First-principles data

* amorphous form of InGaZnO$_4$, In atom (bonded to 6 O; 3.02 Å from the defect) at interstitial H (charge -1; as a hydroxyl; nearest metals In at 2.4 Å, Zn at 2.5 Å, Ga at 2.6 Å, Zn at 2.9 Å and In at 3.0 Å): LAK on r2SCAN geometries (remark: such values missed their lab check, which had only other elements; a learned potential made the glass; the structure isn't a minimum in HSE06; it may ionize in a larger cell; metals trap two of the electrons, and in HSE06 such forms are almost never as stable as charge +1) ¹¹⁵In quadrupolar coupling constant C_Q -266 MHz